DFT results

## VMoCo2Si2 [P-4m2, no. 115], neutral vanadium antisite on the molybdenum site, 24-atom supercell
PBE results
remark: doubtful
D(E) averaged from about 0.4 eV below to about 0.4 eV above E_F: 0.604 states/eV per atom

## IrRhAl2 [P4/mmm, no. 123]
PBEsol results
formation enthalpy: -1.0 eV atom⁻¹

## Mg14ZnAl [Amm2, no. 38], neutral magnesium vacancy (site 5 of 7), 32-atom host supercell, chemical potentials taken from the elemental phases
MACE-MPA-0 (machine-learned potential) results
formation energy: 0.8 eV

## theta-Al2O3 [C2/m, no. 12], neutral oxygen vacancy (site 3 of 3), supercell of 30 atoms, under oxygen-rich conditions
MACE-MPA-0 (machine-learned potential) results
formation energy: 7.9 eV

## CuGaO2, 2D form
PBE+D3(BJ) results
D(E) averaged from about 0.4 eV below to about 0.4 eV above E_F: 0.299 states/eV per atom

## SrCd2P2, (0001) thin film, thickness: approx. 15 Å, indexing: ordered cell
PBE results
electron affinity (EA): 3.5 eV

## BaSrZrSnO6 [I4/mmm, no. 139]
PBE0+D3(BJ) results
remark: doubtful: it includes the strain energy of another functional's geometry
energy of mixing ΔE_mix (reference states: Ba2ZrSnO6 and Sr2ZrSnO6, both in space group P4/mmm): 2.260 meV per atom

## ordered InTe0.5Se0.5 [P4/mmm, no. 123]
LDA results
compression modulus: 57 GPa